First-principles data

Crystal	Symmetry	Theory	Remark	Result	expt.
FeAsTe	P21/c	the RPA on formation and cohesion (on r2SCAN's orbitals)	-	cohesive energy E_coh from ACFDT-RPA 3.37 eV/atom	-
orthorhombic S3Tm2	Pnma	r2SCANh	4f levels left out	calculated band gap 1.47 eV	S3Tm2 (cubic): band gap 2.43 eV